Calculated properties

The (010) surface plane of Na4TlI5 (Immm) (film thickness 9.9 Å) was studied in PBEsol+D3, where its electron affinity (EA) equals 2.3 eV.
Within HSE, a neutral rhodium interstitial (Rh_i) in BaRh2Zn2 (I4/mmm) (25-atom host supercell, chemical potentials taken from the elemental phases) (remark: doubtful: it includes the strain energy of another functional's geometry) is found to have a formation energy E_f of 1.3 eV.